formula & symmetry & method & result \\
\hline
ordered In$_{0.25}$Al$_{0.75}$P & I$\bar{4}$2m, tetragonal & PET-OMat-S+D3(BJ) (machine-learned potential) & mean lattice thermal conductivity at 300 K 24.88 W/(m K); lattice thermal conductivity across the c axis at 300 K 26.44 W/(m K); lattice thermal conductivity along the c axis at 300 K 21.77 W/(m K); mean lattice thermal conductivity at 300 K with a single isotope of each element 24.94 W/(m K) \\
ordered Sn$_{0.4}$Si$_{0.2}$Ge$_{0.4}$ & Imm2, orthorhombic & SevenNet-l3i5 (machine-learned potential) & longitudinal speed of sound in a polycrystal 4.098 km/s; transverse speed of sound in a polycrystal 1.912 km/s; elastic Debye temperature 213.3 K \\